Computed values

Compound; Space group; System; Method; Remark; Result
Sc1 Se1; P6₃/mmc; substitutional S on the Se site (site 1 of 2), 1 out of 16; mBEEF; -; near-Fermi-level density of states (DOS, window half-width ≈ 0.4 eV) 0.466 states/eV per atom
Na2H4AlO4Cl; P4/nmm; neutral Na-on-Al antisite, 48-atom cell; DFT (r2SCAN); -; "total spin moment per cell 2 μ_B; max. atomic spin moment m_s 0.190 μ_B"
Co2FeSi; Fm-3m; -; MACE-MPA-0 (machine-learned potential); -; mean atomic volume 11 Å3/atom
Ga1 N1 Nb1 Ta2; Cmc2₁; -; r²SCAN+SOC; doubtful: it includes the strain energy of another functional's geometry; formation enthalpy -0.8 eV/atom
Ga3 La2 Pd1 Zn4; P4̄m2; neutral Ga-on-La antisite, supercell size: 30 atoms; DFT-PBEsol; -; near-Fermi-level density of states (DOS, window half-width ≈ 0.4 eV) 0.456 states/eV per atom
CoPt7; Fm-3m; -; WC; -; theoretical VBM–CBM gap 0.0 eV
hexagonal MgB₂; -; substitutional Bi on the Mg site, 4.17% Bi doping; HSEsol; -; near-Fermi-level density of states (DOS, window half-width ≈ 0.4 eV) 0.178 states/eV per atom
I2 Rb1 Tl1; R3̄m; substitutional Cd on the Tl site, 1 out of 7; hybrid DFT (HSE06); -; "unit cell dimension a 5.129 Å; c lattice constant 25.10 Å; ⟨d⟩ from the doped site to its 6 NNs 3.446 Å; change in average atomic volume -1.282 %"